Computed values

Crystal & Symmetry & System & Theory & Remark & Result \\
\hline
InAl3AsSb3 & R3m & keeping the GaAl3AsSb3 lattice & TASK & - & calculated bandgap energy 0.9 eV \\
Al2CO & R-3m & +1% biaxial strain in the (11-20) plane & DFT (r2SCAN) & without LO-TO splitting & highest phonon wavenumber at q = 0 (without LO–TO splitting) 768 cm⁻¹ \\
LiIrSe2 & R-3m & - & hybrid DFT (HSE06) & - & calculated bandgap energy 1.8 eV \\
BaPbTe2 & R-3m & keeping the SrPbTe2 lattice & DFT (r2SCAN) & - & calculated lowest direct bandgap 2.022 eV \\